| Compound | Case | Functional | Remark | ¹⁷O NMR quadrupolar coupling parameter C_Q [MHz] |
|---|---|---|---|---|
| amorphous InGaZnO4 of low density (5.24 g/cm³) | O atom (bonded to 1 In, 1 Ga and 1 Zn; 3.06 Å from the defect) at an O vacancy holding one H (charge +1; as H on metal; the missing O was bonded to 2 In and 2 Zn; nearest metals In at 2.0 Å, Zn at 2.2 Å, In at 2.2 Å, Zn at 2.3 Å and Ga at 3.4 Å) | LAK on r2SCAN geometries | such values missed their lab check; a learned potential made the glass | 4.30 |